## In1 Ir1 Li1 Nb1 (F-43m)
PBEsol results
calculated minimum direct energy gap: 1.114 eV

## wurtzite MgSe (P63mc), +2% biaxial strain in the (0001) plane, other dimensions held
r2SCAN+D3(BJ)-ATM results
calculated minimum direct energy gap: 3.157 eV
observed: unstrained MgSe (zinc blende, F-43m): band gap = 4.05 eV (300 K)